DFT results

Au1 Pd1 Rh1 Zr1 in Pmmm, neutral Au antisite on the Pd site (AuPd), 32-atom cell by r²SCAN+SOC (remark: doubtful: the average over energy may be far from the value at the Fermi level itself, and can even change the other way) → density of states within about 0.4 eV of the Fermi level 0.538 states/eV per atom
Ga1 O1 Sc3 in Cmcm by r2SCAN → lattice constant a 3.361 Å, lattice constant b 11.37 Å, lattice constant c 8.718 Å, density 4.399 g/cm³, mean distance to the nearest neighbour 2.362 Å, shortest distance between two atoms 2.241 Å
VIr3 in Pm-3m, Ta substituting for V, 1 in 8 by HSE06 → density of states within about 0.4 eV of the Fermi level 0.338 states/eV per atom
Pb3 S1 Se2 in C2/c by PBEsol → energy of formation -0.5 eV per atom